Simulation summary

formula	symmetry	method	formation enthalpy [eV atom⁻¹]	experimental value
Eu2CuN2	I4/mmm	r²SCAN	-0.94	-
K2Ca2(CO3)3	R3	r²SCAN	-2.25	-
TiWB2	Amm2	r²SCAN	-0.82	-
AuPd₆Ba₂Si	C2/m	r²SCAN	-0.62	-
calcium tetraboride	P4/mbm	r²SCAN	-0.47	-
Tl₂SHBr	P2₁/m	r²SCAN+rVV10	-0.55	-
C18H28CoF6O6	P-1	r²SCAN+rVV10	-0.55	-
Cu2CoSe4	Imma	r²SCAN	-0.22	-
InAu₁₁Y	C2/m	r²SCAN	-0.21	-
SnCrS₂	C2/m	r²SCAN	-0.74	-
Sn₂Ir₂Sr	P4/nmm	r²SCAN	-0.52	-
AlMgBa₂Si₂	Ibam	r²SCAN	-0.41	-
ZnNi₁₀P₃	P3̄m1	r²SCAN	-0.42	-
Rb3CeF8	I4/mmm	r²SCAN	-3.17	-
NaRb₂SbCl₆	P2₁/c	r²SCAN+rVV10	-1.82	-
AcCaKCl₆	P3̄1c	r²SCAN+rVV10	-2.68	-
YPt7Ge2	I4/mmm	r²SCAN	-0.71	-
CdCuLi₂Cl₆	C2/c	r²SCAN+U	-1.41	-
Ti₅Si₂P	I4/mcm	r²SCAN	-0.90	-
Pd3AuSn2	Pmc21	r²SCAN	-0.37	-
GaRhNb₂	Pmmm	r²SCAN	-0.43	-
NaHSeO4	P21/c	r²SCAN	-1.15	NaHSeO4 (phase not stated): formation enthalpy = -821.4 kJ/mol, or -1.2162 eV/atom (298 K)
ScCe₂Rb₃S₆	C2/m	r²SCAN+rVV10	-2.07	-
Ho4FeGa12	Im-3m	r²SCAN	-0.56	-
AgS	P63/mmc	r²SCAN	-0.06	-
GdFe(CN)₆·4H₂O	Cmcm	r²SCAN+rVV10	-0.55	-
PdCo₂K₂O₆	C2/m	r²SCAN+U	-1.28	-
UEuSr₂O₆	P2₁/c	r²SCAN	-3.40	-
ordered Mg₀.₅Cd₀.₅S	I4₁/amd	r²SCAN	-1.18	-
Ca₆As₂ON	P4/mmm	r²SCAN	-1.55	-
ordered BaSe₀.₂₅S₀.₇₅	P2/m	r²SCAN+rVV10	-2.36	-
Y4NiTe2Se	P2/m	r²SCAN+rVV10	-1.39	-